Computed values

When Na<sub>Ge</sub> in Ge (relaxed off-site Na, interstitial–vacancy-like configuration, defect charge -3) is calculated with HSE06 (remark: from a small supercell, whose images affect the defect strongly), the closest Na···Ge contact distance among Ge atoms adjacent to Na or to its site before relaxation is 2.76 Å, the sodium–germanium separation (2nd closest Ge atom neighbouring Na or its initial position) is 2.76 Å, the interatomic distance between Na and the 3rd through 4th nearest of the germanium atoms neighboring it or its unrelaxed position is 2.77 Å, the length of the 5th to 6th shortest Na···Ge contacts among Ge atoms neighboring Na or its site before relaxation is 3.20 Å and the Na–Ge distance (7th nearest Ge among the neighbors of Na and of its original site) is 3.23 Å.